MnLaTlO4 (space group P4/nmm, No. 129)
functional: r2SCAN
remark: the magnetic order is undecided
largest atomic moment: 2.32 μB
magnetisation: 0.33 T
size of the spin polarisation at Fermi level: 100 %
lead of parallel spins over the best other order: 0.0 meV per magnetic atom

LiLa2MnO6 (space group P-1)
functional: r2SCAN
energy of formation: -2.85 eV/atom

Os3W (space group P6_3/mmc, No. 194)
functional: r2SCAN
bulk modulus: 399 GPa

SnRhAg2Se4 (space group P2/m, No. 10)
functional: r2SCAN
shear modulus: 23 GPa
Young's modulus: 63 GPa